Simulation summary

Crystal; Space group; Case; Method; Defect emission linewidth (FWHM) at T = 300 K [eV]; Huang-Rhys factor of the defect
wurtzite aluminium nitride; P6₃mc, no. 186; point defect C_N; r2SCAN; 0.56; 7.7